Calculated properties

InGaV2O8 (P-1), 2 + 2 superlattice | r2SCAN (remark: doubtful) | hole effective mass m_h* harmonically averaged over directions 6.075 m_0
AgFeCo8 (#13), SL with (m, n) = (2, 2) | PBEsol | crystal density 9.450 g/cc | mean nearest-neighbor separation 2.414 Å | lattice parameter along the a axis 10.28 Å | lattice constant b 5.055 Å | cell parameter along the c axis 4.337 Å | lattice parameter β (conventional cell) 98.05 degrees
V2RuPt (Pmmm), 3 + 3 superlattice | PBEsol | DOS near E_F (about ±0.4 eV) 1.110 states/eV per atom
PtNiMo2 (#25), SL with (m, n) = (3, 3) | r2SCAN | mean atomic volume 14.1 Å³ per atom